{"formula": "Ba2SrCaP2O", "sg": "Cmcm", "xc": "AM05", "me* [m_e]": 0.20}
{"formula": "C6H3I3", "sg": "C2/c", "xc": "r2SCAN+D3(BJ)+SOC", "me* [m_e]": 0.87}
{"formula": "Si2H2Cl4", "sg": "P21/c", "case": "+1% uniaxial strain along [001]", "xc": "DFT (LDA)", "remark": "doubtful", "me* [m_e]": 1.64}
{"formula": "MgInBr3", "sg": "Pnma", "xc": "DFT (r2SCAN)", "me* [m_e]": 0.54}